Simulation summary

Ta<sub>2</sub>RuCu (space group I4/mmm) by r²SCAN → in-plane ρ<sub>0</sub> × λ (⊥ c) 8.397 10⁻¹⁶ Ω m², c-axis resistivity–mean free path product 8.495 10⁻¹⁶ Ω m²
beta-Sn (space group I4<sub>1</sub>/amd), +2.4% equibiaxial strain in (001) by r²SCAN → in-plane ρ<sub>0</sub> × λ (⊥ c) 8.248 10⁻¹⁶ Ω m², c-axis resistivity–mean free path product 9.776 10⁻¹⁶ Ω m², mean in-plane stress σ<sub>∥</sub> (positive = tensile) 1.622 GPa